low-density amorphous structure of InGaZnO$_4$ at 5.53 grams per cubic centimetre, O atom (neighbours Zn at 1.88 Å (which has 3 O), Ga at 1.89 Å (4 O), Zn at 2.07 Å (4 O), Zn at 2.09 Å (4 O); 2.21 Å from the defect) at an O vacancy (charge +2; the missing O was bonded to 2 Ga and 3 Zn; nearest metals Zn at 2.1 Å, Ga at 2.2 Å, Zn at 2.4 Å, Zn at 2.4 Å and Ga at 2.8 Å) by r2SCAN with half a core hole (remark: such values missed their lab check; a learned potential made the glass; includes a lasting rearrangement of the glass) -> O K-edge XAS onset shift vs. the same atom in the defect-free structure -0.12 eV, shift in the center of gravity of the O K-edge absorption relative to the same atom without the defect -0.23 eV